Computed values

Calculations on LiScAuAl (F-43m) with PET-OMat-S (machine-learned potential) yield an average volume per atom of 16.7 Å³ per atom.